V4CrPt5 in P4/mmm by r2SCAN meta-GGA => mean Bader charge (V) 1.13 e, mean Bader charge (Cr) 0.89 e, mean Bader charge (Pt) -1.08 e
orthorhombic SnEu2S4 in #55 by r2SCAN+rVV10 => mean Bader charge (Eu) 1.58 e, mean Bader charge (Sn) 1.53 e, mean Bader charge (S) -1.17 e
trigonal MgBiNaBr6 in #163 by r2SCAN+rVV10 => mean Bader charge (Na) 0.88 e, mean Bader charge (Bi) 1.54 e, mean Bader charge (Mg) 1.72 e, mean Bader charge (Br) -0.69 e
monoclinic AuLaCaSe3 in #11 by r2SCAN+rVV10 => mean Bader charge (Ca) 1.52 e, mean Bader charge (La) 1.81 e, mean Bader charge (Au) -0.17 e, mean Bader charge (Se) -1.05 e
trigonal PbB2O3F2 in #157 by r2SCAN meta-GGA => mean Bader charge (Pb) 1.57 e, mean Bader charge (B) 2.46 e, mean Bader charge (O) -1.59 e, mean Bader charge (F) -0.86 e
orthorhombic Al2MgSc in #63 by r2SCAN meta-GGA => mean Bader charge (Sc) 1.26 e, mean Bader charge (Mg) 1.47 e, mean Bader charge (Al) -1.37 e
tetragonal Al7AuLa2 in #115 by r2SCAN meta-GGA => mean Bader charge (La) 1.38 e, mean Bader charge (Au) -2.28 e, mean Bader charge (Al) -0.07 e
orthorhombic Bi2SnBa5 in #62 by r2SCAN+rVV10 => mean Bader charge (Ba) 1.16 e, mean Bader charge (Sn) -2.07 e, mean Bader charge (Bi) -1.87 e
tetragonal Cu3Sr6N5 in #105 by r2SCAN meta-GGA => mean Bader charge (Sr) 1.41 e, mean Bader charge (Cu) 0.08 e, mean Bader charge (N) -1.74 e
rhombohedral NbSeS in #160 by r2SCAN+rVV10 => mean Bader charge (Nb) 1.63 e, mean Bader charge (Se) -0.72 e, mean Bader charge (S) -0.91 e
tetragonal BiYO4 in #88 by r2SCAN meta-GGA => mean Bader charge (Y) 2.30 e, mean Bader charge (Bi) 2.54 e, mean Bader charge (O) -1.21 e
orthorhombic CuNi2Ti in #59 by r2SCAN meta-GGA => mean Bader charge (Ti) 1.44 e, mean Bader charge (Ni) -0.55 e, mean Bader charge (Cu) -0.35 e
monoclinic In2Ag2Sr in #12 by r2SCAN meta-GGA => mean Bader charge (Sr) 1.43 e, mean Bader charge (Ag) -0.60 e, mean Bader charge (In) -0.12 e
hexagonal Pt3La7 in #186 by r2SCAN meta-GGA => mean Bader charge (La) 0.90 e, mean Bader charge (Pt) -2.10 e
tetragonal SnPt3La in #107 by r2SCAN meta-GGA => mean Bader charge (La) 1.67 e, mean Bader charge (Pt) -0.77 e, mean Bader charge (Sn) 0.63 e
triclinic C6H7O3F in #1 by r2SCAN+rVV10 => mean Bader charge (C) 0.53 e, mean Bader charge (H) 0.09 e, mean Bader charge (O) -1.05 e, mean Bader charge (F) -0.69 e
orthorhombic Pd3SrGe in #74 by r2SCAN meta-GGA => mean Bader charge (Sr) 1.45 e, mean Bader charge (Pd) -0.54 e, mean Bader charge (Ge) 0.16 e
tetragonal TaIrZnO6 in #102 by r2SCAN meta-GGA => mean Bader charge (Zn) 1.43 e, mean Bader charge (Ir) 2.13 e, mean Bader charge (Ta) 3.03 e, mean Bader charge (O) -1.10 e
tetragonal Zn2Ag2La in #139 by r2SCAN meta-GGA => mean Bader charge (La) 1.58 e, mean Bader charge (Ag) -0.76 e, mean Bader charge (Zn) -0.03 e
tetragonal CuHf4P in #124 by r2SCAN meta-GGA => mean Bader charge (Hf) 0.77 e, mean Bader charge (Cu) -1.42 e, mean Bader charge (P) -1.65 e
tetragonal Ni4CaSbAs2 in #123 by r2SCAN meta-GGA => mean Bader charge (Ca) 1.42 e, mean Bader charge (Ni) -0.08 e, mean Bader charge (Sb) 0.10 e, mean Bader charge (As) -0.61 e
BaAgF4 in C2/c by r2SCAN meta-GGA => mean Bader charge (Ag) 1.20 e, mean Bader charge (Ba) 1.75 e, mean Bader charge (F) -0.74 e
monoclinic Sn5Ca4Ge2 in #10 by r2SCAN meta-GGA => mean Bader charge (Ca) 1.37 e, mean Bader charge (Sn) -0.68 e, mean Bader charge (Ge) -1.03 e
monoclinic Pt2Rh2NiCo4 in #12 by r2SCAN meta-GGA => mean Bader charge (Co) 0.37 e, mean Bader charge (Ni) 0.21 e, mean Bader charge (Rh) -0.25 e, mean Bader charge (Pt) -0.59 e